First-principles data

1. ScTaO4 [Cmmm]: HSE calculated minimum direct band gap 4.20 eV, bandgap calculated with spin–orbit coupling (SOC) 4.21 eV